DFT results

crystal & symmetry & system & method & HSE06-calculated depth of the deepest anion vacancy defect level, measured from the nearer of the VBM and CBM [eV] & donor level below the CBM (HSE06) [eV] \\
\hline
TlBa₆Lu₂Ta₃O₁₈ & P3̄, no. 147 & oxygen vacancy & the study of a defect in HSE06 (with r2SCAN's lattice and size correction) & 2.30 & 2.69 \\
BaTiTeO₆ & P3̄1c, no. 163 & oxygen vacancy & the study of a defect in HSE06 (with r2SCAN's lattice and size correction) & 1.90 & 1.90 \\